Calculations on SnSiC2 [P-4m2] with DFT (PBEsol) yield a highest zone-centre vibration of the computed cell of 711.4 cm⁻¹ and an energy of mixing from SiC and SnC in the F-43m structure of 98.81 meV/atom.

With MACE-MPA-0 (machine-learned potential), we obtain for a (110)-oriented rocksalt titanium(III) nitride surface [No. 225] (film 4.5 angstroms in thickness) a surface energy of 2.8 J/m².

With DFT (PBE), we obtain for a (10-11)-oriented GeSb2Se2Te2 surface [No. 166] (film 11.0 angstroms in thickness) an ionization energy of 4.4 eV.

Calculations on a (10-10)-oriented α-disodium disulfide surface [No. 189] (film 17.7 angstroms in thickness) with HSE06 hybrid DFT yield an ionization energy of 4.4 eV.

With PBE+D3(BJ), we obtain for a neutral native O interstitial (O_i) in AlInO3 [No. 161] (40-atom host supercell) a calculated widest gap near the Fermi level of 2.023 eV and a calculated gap between filled and empty levels of 2.023 eV.

Calculations on Fe substituting for Mn (FeMn) in InMnH3 [No. 160] (dopant: Fe, 25%) with DFT (PBE) yield a density of states within about 0.4 eV of the Fermi level of 0.331 states/eV per atom, a spin polarisation near the Fermi level of -13.03 %, a net spin moment of the cell of 4.189 μB and a largest spin moment on one atom of 1.091 μB.

With PBE+D3(BJ), we obtain for PdTa2S3Se3 [No. 8] a formation energy of -0.8 eV per atom.

Calculations on a (11-20)-oriented ScCu2N2Cl surface [No. 187] (film 9.5 angstroms in thickness) with r2SCAN meta-GGA yield a calculated band gap of 0.0 eV.

With DFT (PBEsol), we obtain for ordered CdAl0.5Ga1.5Se4 [No. 5] a hole mass (harmonic mean over directions) of 0.292 m_e and an energy of mixing from CdGa2Se4 and CdAl2Se4 in the I-4 structure of 0.212 meV/atom.

In experiments on GeO2 (rutile, P42/mnm), the band gap is 4.6 eV. Calculations on cristobalite-type germanium(IV) oxide [No. 92] with DFT (PBEsol) yield a calculated smallest direct gap of 3.199 eV.

Calculations on PdAuSn8 [C222] with MACE-MPA-0 (machine-learned potential) (remark: without LO-TO splitting) yield a highest zone-center phonon of 138 cm⁻¹.

Calculations on Cd3HgSb4S8Cl4 [Pm] with PBEsol+D3 yield a calculated band gap of 1.4 eV.

Calculations on a neutral missing Nb atom (VNb) in HfNbN2 [No. 164] (32-atom host supercell) with vdW-DF2 yield a density of states within about 0.4 eV of the Fermi level of 0.296 states/eV per atom.

Measurements on C (graphite, P63/mmc) find a vacancy formation energy of 7 eV (experimental estimate). Calculations on a neutral C vacancy in C [Fd-3m] (54-atom cell, from the pure elements) with AIREBO (force field) yield a formation energy of 7.0 eV.

Calculations on Co3NiGeSi3 [No. 6] with DFT (PBEsol) yield a volume of 12 Å³ per atom.

Calculations on a neutral missing Rh atom (VRh) in LaLuRh6B4 [No. 191] (relative to the pure elements, supercell of 36 atoms) with MACE-MPA-0 (machine-learned potential) yield a formation energy of 2.8 eV.

With DFT (PBE), we obtain for a (110)-oriented L10 NiCu surface [No. 123] (film 10.6 angstroms in thickness) (remark: doubtful) a density of states within about 0.2 eV of the Fermi level of 1.428 states/eV per atom.

Calculations on a (110)-oriented FePtNi2 surface [No. 47] (film 8.4 angstroms in thickness) with EAM (force field) yield a surface energy of 2.2 J/m².

Calculations on GaBP2 [No. 156] with HSE06@PBE yield a calculated smallest direct gap of 1.863 eV.

Calculations on LaCI [C2/m] with PBE+D3 (remark: doubtful: it includes the strain energy of another functional's geometry) yield a formation energy of -1.1 eV per atom.

Calculations on Sn2GeSi [P3m1] with r2SCAN meta-GGA (remark: doubtful: it includes the strain energy of another functional's geometry) yield a formation energy of 0.1 eV per atom.

Calculations on the (11-20) surface of ferroelectric LiTaO3 [R3c] (10.4 Å film) with TPSS yield an electron affinity of 3.1 eV.

Calculations on O substituting for N (ON) in HfMoCN [No. 156] (1/9 substitution) with r2SCAN meta-GGA yield a density of states within about 0.4 eV of the Fermi level of 0.356 states/eV per atom.

With r2SCAN meta-GGA, we obtain for a neutral missing Sc atom (VSc) (site 2 of 3) in ordered Sc0.75Al0.25N [No. 12] (48-atom host supercell) a mean outward shift of the defect site's first shell of neighbours of 0.113 Å and a largest shift of a host atom of 0.143 Å.

With PBE+D4, we obtain for a (11-20)-oriented In2GaAs2Sb surface [No. 156] (film 6.5 angstroms in thickness) an electron affinity of 4.5 eV.

Calculations on a neutral missing Ti atom (VTi) in Ti4Co7Ge6 [No. 229] (34-atom host supercell) with MS2 yield a density of states within about 0.4 eV of the Fermi level of 0.556 states/eV per atom.

With r2SCAN meta-GGA, we obtain for a neutral Ga vacancy in Mn2GaAlSn2 [P4mm] (24-atom cell) a density of states within about 0.4 eV of the Fermi level of 0.467 states/eV per atom, a spin polarisation near the Fermi level of -32.29 %, a net spin moment of the cell of 26.97 μB and a largest spin moment on one atom of 3.565 μB.

Calculations on a (11-20)-oriented Ti3NbAl2C2 surface [No. 156] (film 4.6 angstroms in thickness) with DFT (PBE) yield a density of states within about 0.2 eV of the Fermi level of 0.786 states/eV per atom.

Calculations on the (100) surface of CdHgTe2 [Pmn21] (4.6 Å film) with PBEsol+D3 yield an electron affinity of 3.1 eV.

Calculations on LaSn2 [No. 65] with DFT (PBEsol) yield a formation energy of -0.7 eV per atom.

With DFT (PBE), we obtain for C substituting for N (CN) (next to 2 Cr and 4 Ti) in CrTiN2 [No. 123] (1/16 substitution) a net spin moment of the cell of 19.96 μB and a largest spin moment on one atom of 2.453 μB.

With HSE06 hybrid DFT, we obtain for N substituting for O (NO) in zinc gallium oxide spinel (dopant: N, 12.5%) a calculated widest gap near the Fermi level of 2.326 eV, a calculated gap between filled and empty levels of 0.000 eV, a net spin moment of the cell of 1 μB and a largest spin moment on one atom of 0.501 μB.